Task: estimate the HSE result for neutral interstitial oxygen (O_i) in tetragonal CaIn9Y2 in P4/mmm (24-atom cell).
Answer: density of states N(E) averaged over approximately EF ± 0.4 eV 0.358 states/eV per atom

Q: What does HSE give for hexagonal AlAu(0001) in P6_3/mcm (7.1 Å film) (remark: doubtful)?
A: The density of states N(E) averaged over approximately EF ± 0.2 eV is 0.299 states/eV per atom.